1. Al(CH3)2Br on Al-terminated gamma-TiAl(110): rev-vdW-DF2 (remark: this method missed its lab check on binding energies) harmonic free energy of adsorption at 10 Pa and 200 °C 0.04 eV, harmonic free energy of adsorption at 10 Pa and 300 °C 0.32 eV, harmonic free energy of adsorption at 10 Pa and 400 °C 0.59 eV
2. SiO adsorbed on Mo(111): optB88-vdW//rev-vdW-DF2 (remark: the same calculation in rev-vdW-DF2 missed its lab check on binding energies) harmonic free energy of adsorption at 10 Pa and 200 °C -2.74 eV, harmonic free energy of adsorption at 10 Pa and 300 °C -2.50 eV, harmonic free energy of adsorption at 10 Pa and 400 °C -2.25 eV